{"formula": "Ti6V7", "sg": "R-3m", "case": "neutral Va_Ti (15-fold site), vanadium-rich, 52 atoms/cell", "xc": "HSE06", "remark": "doubtful: it includes the strain energy of another functional's geometry", "E_form [eV]": 2.77}